According to LDA, Hf5Zr2C7 (space group I4/mmm) (-3% biaxial strain in the (001) plane) has an electronic DOS in a window of about ±0.4 eV centered on the Fermi energy of 0.149 states/eV per atom.
At the PBE+D3(BJ) level, monoclinic Cd2PbSnTe8Zn4 (space group #6) (+2.4% biaxial strain in the (010) plane, other dimensions held) shows a calculated band gap of 0.98 eV.
According to PBE, rhombohedral ordered Cd0.5Zn0.5SnO3 (space group #146) (-2.4% biaxial strain in the (0001) plane, other dimensions held) has a mean distance to the closest neighbouring atom of 2.058 angstrom, a d_min(Zn–first shell) of 2.048 angstrom and a distance from Zn to its farthest first-shell neighbor of 2.048 angstrom.
According to PBE, rhombohedral GeMgN2 (space group #166) (-1.6% uniaxial strain along [0001]) has a lowest optical phonon frequency at Γ (imaginary shown as negative) of 210.7 cm⁻¹, a mean electronic dielectric constant ε_∞ of 6.326, a mean long-wavelength refractive index of 2.515 and a birefringence Δn (n_e − n_o) of -0.239.
According to HSE06@PBE, orthorhombic ordered Zn0.5Hg0.5S0.75Se0.25 (space group #25) has a calculated band gap of 1.18 eV.
According to PBE, orthorhombic AgCu2Ni3Sn2 (space group #25) (+3.6% biaxial strain in the (001) plane, other dimensions held) has an electronic DOS in a window of about ±0.2 eV centered on the Fermi energy of 0.659 states/eV per atom, an E(ε) − E(0) of 29.14 meV/atom and an average of the two in-plane principal stresses (tension taken as positive) of 8.122 GPa.
At the MACE-MPA-0+D3(BJ) (machine-learned potential) level, rhombohedral ordered In0.5Ga0.5Se (space group #160) shows a V/N of 27.1 A^3/atom.
At the PBEsol level, tetragonal Co2O6SrZr (space group #123) (at 12 GPa) shows a volumetric change of -4.758 %.